First-principles data

Compound; Case; Functional; Remark; Zn 1s binding energy shift without final-state effects, relative to the Zn average in the defect-free film [eV]; Change in the atom's initial-state Zn 1s binding energy on introducing the defect [eV]
amorphous InGaZnO4 of low density (4.75 g/cm³); "Zn atom (bonded to 4 O; 3.38 Å from the defect) at an O vacancy holding one H (charge -1; as H on metal; the missing O was bonded to 1 In, 2 Ga and 1 Zn; nearest metals Ga at 1.9 Å, Ga at 2.2 Å, In at 2.3 Å, Ga at 2.9 Å and Zn at 3.0 Å)"; DFT (r2SCAN); "not checked against measurements; a learned potential made the glass; metals trap two of the electrons, and in HSE06 such forms are almost never as stable as charge +1; without the cell's charged background, about 0.2 eV higher per unit of positive charge; with the core hole its sign may differ"; -0.27; -0.09